Computed values

LAK on r2SCAN geometries gives an O atom (bonded to 1 In, 2 Ga and 1 Zn; 3.76 Å from the defect) at an O vacancy holding one H (charge -1; as H on metal; the missing O was bonded to 3 Ga; nearest metals Ga at 1.9 Å, Ga at 2.4 Å, Ga at 2.5 Å, Ga at 2.7 Å and Zn at 3.4 Å) in melt-quenched amorphous InGaZnO4 (quench rate 3 K/ps) (remark: such values missed their lab check; a learned potential made the glass; it may ionize in a larger cell; metals trap two of the electrons, and in HSE06 such forms are almost never as stable as charge +1) an oxygen-17 quadrupolar coupling C_Q of -2.88 MHz.

LAK on r2SCAN geometries predicts that an O atom (bonded to 3 Ga at 1.85 to 2.01 Å) (the lower in coupling of 2 such) in amorphous Ga2O3 (defect-free, quenched sample 4) (remark: such values missed their lab check; a learned potential made the glass) has an oxygen-17 quadrupolar coupling C_Q of -2.93 MHz.

HSE06 on r2SCAN geometries gives an O atom (bonded to 3 In and 1 Zn at 2.00 to 2.44 Å) in amorphous InGaZnO_x (In/Ga/Zn molar ratio 2/1/1) (defect-free, melt-quenched sample 4) (remark: such values missed their lab check; a learned potential made the glass) an oxygen-17 quadrupolar coupling C_Q of -2.70 MHz.

HSE06 on r2SCAN geometries predicts that an O atom (bonded to 1 Ga and 2 Zn; to 1 Ga and 3 Zn without the defect; 3.63 Å from the defect) at interstitial H (charge -1; as a hydroxyl; nearest metals In at 2.4 Å, Zn at 2.5 Å, In at 2.6 Å, Zn at 2.6 Å and Ga at 3.5 Å) in amorphous InGaZnO_x (In/Ga/Zn molar ratio 1/1/4) (remark: such values missed their lab check; a learned potential made the glass; it may ionize in a larger cell; metals trap two of the electrons, and in HSE06 such forms are almost never as stable as charge +1) has an oxygen-17 quadrupolar coupling C_Q of -4.29 MHz.

DFT-r2SCAN predicts that an O atom (bonded to 3 In and 1 Zn; 2.93 Å from the defect) at an O vacancy holding one H (charge +1; as H on metal; the missing O was bonded to 2 In and 1 Ga; nearest metals Ga at 1.6 Å, In at 2.2 Å, In at 2.6 Å, In at 3.2 Å and In at 3.6 Å) in amorphous InGaZnO_x (In/Ga/Zn molar ratio 3/1/1) (remark: such values missed their lab check; a learned potential made the glass; the sign means little, as η is near 1) has an oxygen-17 quadrupolar coupling C_Q of 2.31 MHz and a quadrupolar asymmetry of 0.99.

LAK on r2SCAN geometries gives an O atom (bonded to 2 Ga and 1 Zn; 3.40 Å from the defect) at an O vacancy (charge 0; the missing O was bonded to 1 In, 1 Ga and 1 Zn; nearest metals Zn at 1.7 Å, In at 2.0 Å, Ga at 2.6 Å, Zn at 3.2 Å and Ga at 3.6 Å) in amorphous In-Ga-Zn oxide (In:Ga:Zn = 1:3:2) (remark: such values missed their lab check; a learned potential made the glass) an oxygen-17 quadrupolar coupling C_Q of 3.49 MHz.

LAK on r2SCAN geometries gives an O atom (bonded to 1 In, 1 Ga and 1 Zn at 1.81 to 2.09 Å) in amorphous InGaZnO_x (In/Ga/Zn molar ratio 4/2/3) (defect-free, melt-quenched sample 3) (remark: such values missed their lab check; a learned potential made the glass; the sign means little, as η is near 1) an oxygen-17 quadrupolar coupling C_Q of 4.57 MHz.

DFT-r2SCAN predicts that an O atom (bonded to 1 Ga and 2 Zn; 3.42 Å from the defect) at an O vacancy holding two H (charge +2; as one H on metal and a hydroxyl; the missing O was bonded to 1 Ga and 3 Zn; nearest metals Zn at 1.8 Å, Zn at 1.9 Å, Zn at 2.1 Å, Ga at 2.4 Å and In at 3.4 Å) in amorphous InGaZnO_x (In/Ga/Zn molar ratio 1/2/1) (remark: such values missed their lab check; a learned potential made the glass; the sign means little, as η is near 1) has an oxygen-17 quadrupolar coupling C_Q of 3.01 MHz and a quadrupolar asymmetry of 0.91.